Calculated properties

Task: estimate the r2SCAN meta-GGA result for SrLa2IrO6 (P2_1/c, No. 14).
Answer: n-type DOS effective mass 10 m₀, effective density of states for electrons at T = 300 K 8.2e+20 cm⁻³, energy of the next same-spin conduction band above the lowest conduction band 0.00 eV, effective mass of a hole (m*_h) 6.4 m₀, m_h* (DOS) 7.9 m₀ and effective density of states for holes at T = 300 K 5.5e+20 cm⁻³

Q: What does r2SCAN+rVV10 give for Ca3Al2Sb4 (C2/c)?
A: The n-type DOS effective mass is 0.89 m₀, the effective density of states for electrons at T = 300 K is 2.1e+19 cm⁻³, the energy difference between the first and second conduction bands is 0.03 eV, the effective mass of a hole (m*_h) is 0.26 m₀, the m_h* (DOS) is 0.28 m₀ and the effective density of states for holes at T = 300 K is 3.8e+18 cm⁻³.

Task: estimate the r2SCAN meta-GGA result for KAlPH (P6_3mc, No. 186).
Answer: n-type DOS effective mass 1.1 m₀, effective density of states for electrons at T = 300 K 2.8e+19 cm⁻³, energy difference between the first and second conduction bands 0.20 eV, effective mass of a hole (m*_h) 1.0 m₀, m_h* (DOS) 3.4 m₀ and effective density of states for holes at T = 300 K 1.6e+20 cm⁻³

Q: What does r2SCAN+rVV10 give for C5H4CaN2O5 (P2_1/c, No. 14)?
A: The n-type DOS effective mass is 4.9 m₀, the effective density of states for electrons at T = 300 K is 2.7e+20 cm⁻³, the energy difference between the first and second conduction bands is 0.03 eV, the effective mass of a hole (m*_h) is 2.5 m₀, the m_h* (DOS) is 4.3 m₀ and the effective density of states for holes at T = 300 K is 2.2e+20 cm⁻³.

Task: estimate the r2SCAN+rVV10 result for CaZrCl6 (P-31c).
Answer: n-type DOS effective mass 11 m₀, effective density of states for electrons at T = 300 K 9.7e+20 cm⁻³, energy difference between the first and second conduction bands 0.00 eV, effective mass of a hole (m*_h) 7.2 m₀, m_h* (DOS) 14 m₀ and effective density of states for holes at T = 300 K 1.3e+21 cm⁻³

Q: What does r2SCAN+rVV10 give for C2H6Cd3I6N2O2 (Pnnm, No. 58)?
A: The n-type DOS effective mass is 3.3 m₀, the effective density of states for electrons at T = 300 K is 1.5e+20 cm⁻³, the energy difference between the first and second conduction bands is 0.00 eV, the effective mass of a hole (m*_h) is 0.82 m₀, the m_h* (DOS) is 2.1 m₀ and the effective density of states for holes at T = 300 K is 7.9e+19 cm⁻³.

Q: What does r2SCAN+rVV10 give for KLiY2Se4 (Cmcm)?
A: The n-type DOS effective mass is 0.73 m₀, the effective density of states for electrons at T = 300 K is 1.6e+19 cm⁻³, the energy difference between the first and second conduction bands is 0.00 eV, the effective mass of a hole (m*_h) is 0.98 m₀, the m_h* (DOS) is 1.5 m₀ and the effective density of states for holes at T = 300 K is 4.6e+19 cm⁻³.

Q: What does r2SCAN+U give for CaV3O5 (P2_1/m, No. 11)?
A: The n-type DOS effective mass is 7.5 m₀, the effective density of states for electrons at T = 300 K is 5.1e+20 cm⁻³, the energy of the next same-spin conduction band above the lowest conduction band is 0.00 eV, the effective mass of a hole (m*_h) is 3.5 m₀, the m_h* (DOS) is 6.7 m₀ and the effective density of states for holes at T = 300 K is 4.3e+20 cm⁻³.